{"compound": "TiAl3", "space_group": "I4/mmm", "system": "interstitial nitrogen, lowest-energy site, N coordinated by 4 Al and 2 Ti, relative to gas-phase N2", "method": "DFT-r2SCAN", "remark": "not checked against measurements", "dissolution energy neglecting zero-point vibrations [eV]": -0.90, "solution energy E_sol including zero-point energy [eV]": -0.88}
{"compound": "Cu", "space_group": "Fm-3m", "system": "solute Ag on the (111) surface, unreconstructed, with the B step (close-packed, with a triangular microfacet), on the vicinal (332) surface with terraces 11.7 Å wide, one Ag per 7.6 Å of step, relative to Ag in place of a top-layer Cu atom in the terrace's middle", "method": "DFT-PBEsol", "remark": "not checked against measurements", "site energy of the solute embedded in the step edge in place of one copper atom [eV]": -0.16, "site energy for substitution of a top-layer Cu atom at the foot of the step [eV]": 0.28, "energy of the adatom site at the step, with the extra Cu atom at its bulk chemical potential [eV]": 0.04, "site energy as a terrace adatom (extra Cu atom referenced to the bulk) [eV]": 0.56}
{"compound": "single gas-phase pair of neutral Ne and Cl atoms", "system": "lowest state found, impact parameter b = 0, vs. E_cm", "method": "scalar-relativistic PBE0", "remark": "not checked against measurements", "turning-point distance for a collision energy of 1000 eV [Å]": 0.3669, "turning-point distance for a collision energy of 3000 eV [Å]": 0.225}
{"compound": "aqueous cleavage of the Si-N bond of Si(NH2)2(OH)-NHSiH3 (a cluster model of silicon nitride) by acetic acid", "system": "with 3 extra explicit water molecules and 1 M etchant, via an associative route", "method": "PBE0-D3(BJ)/SMD//B3LYP-D4", "remark": "this method missed its lab check; probably overstates the barrier, as another protonated group would leave first; ωB97M-V's Si-N barriers are far below those from measured etch rates", "free energy of activation ΔG_act (25 °C, max. rise from reactants or any prior minimum) [kJ mol⁻¹]": 62.2, "log₁₀(k_TST/s⁻¹) per bond (25 °C, [etchant] = 1 M)": 1.9}
{"compound": "clean amorphous InGaZnO4 surface", "system": "N atom (bonded to 2 C and Hf, and to Zn of the surface) of intact adsorbed HfCp(NMe2)3, adsorbed at a surface density of 0.86 × 10¹⁴ per cm²", "method": "r2SCAN ΔSCF on r2SCAN+rVV10 geometries", "remark": "its lab check passed, but had no case like this; one small patch, and a learned potential made the glass", "N 1s core ionization energy (relative to the vacuum level of the surface with no adsorbate, calibrated using one experimental peak) [eV]": 404.28}
{"compound": "4H-SiC", "system": "chlorine–carbon complex (Cl(C)–C(Si)), 4H polytype, charge +1, Cs symmetry, atom: the defect's C, with 3 C as neighbours", "method": "HSE06 at r2SCAN's lattice", "Einstein frequency along the stiffest axis (all other atoms fixed) [1/cm]": 770}
{"compound": "anatase TiO2 with 2 Al for Ti and 1 O vacancy in 8 formula units", "system": "lowest arrangement found, (001) film at +2% biaxial strain, space group P-1, the ideal anatase cell's axes a ≤ b", "method": "PBEsol on r2SCAN+rVV10 geometries", "remark": "not checked against measurements", "mean Born dynamical charge of oxygen in the a direction [e]": -2.52, "average Z*_bb(O) [e]": -2.41, "average Born effective charge of O along the c axis [e]": -2.46}
{"compound": "reaction Rh(cyclo[CCHCHCHCH])(CO)2* → Rh(CO)2* + cyclo[CCHCHCHCH]* on Si-terminated MnP-type RhSi(011) (axes b < a < c)", "method": "optB88-vdW//rev-vdW-DF2", "remark": "the same calculation in rev-vdW-DF2 missed its lab check", "activation energy (E_a) relative to the adsorbed reactant state [eV]": 0.57}
{"compound": "wurtzite AlN with Mg on 16.7% of the cation sites and Ti on 16.7% of the cation sites", "system": "(0001) film at +3% biaxial strain, one quasi-random Al32Mg8Ti8N48 cell, single domain", "method": "r2SCAN+rVV10", "remark": "not checked against measurements; functionals disagree widely", "33 component of the piezoelectric stress tensor e [C m⁻²]": 3.12}
{"compound": "rock salt-type Al0.75Sc0.25N:La (2.08% of cations)", "system": "fully relaxed Al35Sc12LaN48 supercell, one special quasi-random structure", "method": "DFT-r2SCAN", "remark": "not checked against measurements", "a-axis length [Å]": 4.215}
{"compound": "pristine (100) surface of TiN", "system": "reaction RuO4 → RuO3* + O* at a full inhibitor layer of ethanol (bound by EtOH → C2H5O* + ½ H2; 6.7 per nm²), in-plane cell area 1.78 nm²", "method": "rev-vdW-DF2//r2SCAN+rVV10", "remark": "not checked against measurements; a higher saddle may lie on the way; a surface atom is drawn up, over an unknown barrier; from a constrained structure, not a true saddle", "transition-state energy relative to the separated reactants [eV]": -1.89, "E_TS(inhibited) − E_TS(uninhibited), each at its best site [eV]": 3.72}
{"compound": "gaseous WOF4(NHMe2)", "system": "name: (dimethylamine)tetrafluorooxotungsten", "method": "ωB97X-D3(BJ)", "∠(F–W–N)_max [deg]": 82, "F-W-O bond angle [deg]": 100, "N-W-O bond angle [deg]": 176}